First-principles data

Task: estimate the r2SCAN meta-GGA result for orthorhombic Pt5Cu (Cmmm, no. 65).
Answer: density of electronic states g(E) within roughly 0.2 eV on either side of the Fermi level 0.957 states/eV per atom